First-principles data

Crystal & Symmetry & Method & Result \\
\hline
Sn$_{2}$Ga$_{2}$GeO$_{3}$N$_{4}$ & P6$_{3}$/mmc, no. 194 & r²SCAN & crystal density 6.67 g cm⁻³; E$_{coh}$ 4.35 eV/atom \\
Nb$_{5}$As$_{4}$ & I4/m, no. 87 & r²SCAN & magnetic moment per atom 0.00 μ_B/atom \\
LaKSe$_{2}$ & R$\bar{3}$m, no. 166 & r²SCAN+rVV10 & formation energy -2.10 eV/atom \\
ordered Sn$_{0.25}$Ge$_{0.5}$Si$_{0.25}$ & I$\bar{4}$2d, no. 122 & r²SCAN & bulk elastic modulus 68 GPa \\